compound; space group; system; functional; average outward breathing displacement of the defect's nearest neighbours [Å]; largest displacement of a host atom [Å]
ordered MgGa0.5Al1.5O4; R-3m; neutral aluminum vacancy, 28-atom host supercell; r²SCAN; 0.192; 0.255
ordered PbS0.5Se0.5; R-3m; neutral selenium vacancy, 28-atom host supercell; GGA-PBEsol; -0.087; 0.095
Al12NbTa2Ti; Pmmm; neutral aluminum vacancy (site 1 of 6), 32-atom host supercell; GGA-PBE; -0.034; 0.070
ordered Sn0.5Ge0.5S0.25Se0.75; R3m; neutral tin-on-sulfur antisite defect, 32-atom host supercell; GGA-PBE; 0.028; 0.192